| Compound | Symmetry | Functional | Mixing energy relative to Sr2RhH5 and Ba2RhH5 in the I4mm structure [meV per atom] |
|---|---|---|---|
| BaSr3Rh2H10 | No. 25 | DFT-HSE06 | 7.531 |
| BaSrRhH5 | No. 44 | DFT-PBEsol | 10.17 |